First-principles data

Calculations on CrTi2NbN4 in C2/m with PBEsol+SOC yield a calculated VBM–CBM gap of 0.00 eV.

Calculations on Rh8IrRuV2 in C2/m with HSE06 yield a calculated VBM–CBM gap of 0.00 eV.

With r2SCAN, we obtain for Zn2HgCdTe2Se2 in P1 a calculated VBM–CBM gap of 0.81 eV.

With LDA, we obtain for Au3YSi2 in P6/mmm a calculated VBM–CBM gap of 0.00 eV.

With HSEsol, we obtain for Zn2CuAu in Pmmn (under biaxial strain of -1.6% in the (001) plane) a calculated VBM–CBM gap of 0.00 eV.

With vdW-DF, we obtain for infinite-layer CuSrO2 in P4/mmm (under biaxial strain of -1.2% in the (100) plane) a calculated VBM–CBM gap of 0.00 eV. When unstrained CuSrO2 (phase not stated) is measured, the optical gap is 1.8 eV (charge-transfer gap).

Calculations on NiC2O4 in P2_1/c with MS-PBEl yield a calculated VBM–CBM gap of 2.23 eV.

Calculations on Nb2Fe3Sn2 in R3m with WC yield a calculated VBM–CBM gap of 0.43 eV.

With HSE06, we obtain for MnCo2Al in Fm-3m a calculated VBM–CBM gap of 0.00 eV.

With HISS, we obtain for W2Zr5 in R-3m a calculated VBM–CBM gap of 0.00 eV.

With PBEsol0, we obtain for YRbO2 in R-3m a calculated VBM–CBM gap of 5.84 eV.

Calculations on TaPd in P4/nmm with HISS yield a calculated VBM–CBM gap of 0.00 eV.

With HSE06, we obtain for PbLu in I4_1/amd (lattice fixed to that of UPb) a calculated VBM–CBM gap of 0.00 eV.

Calculations on Se in C2/c ((001) plane strained biaxially by +1%, remaining dimensions unchanged) with LC-ωPBE yield a calculated VBM–CBM gap of 6.77 eV. Experiment gives unstrained Se (hexagonal, P3121) a band gap of 1.74 eV (300 K, direct).

With PBEsol, we obtain for Hf2PbSrO6 in P4/mmm a calculated VBM–CBM gap of 3.15 eV.

With HSE06, we obtain for Hg6SSeTe4 in P3m1 a calculated VBM–CBM gap of 0.00 eV.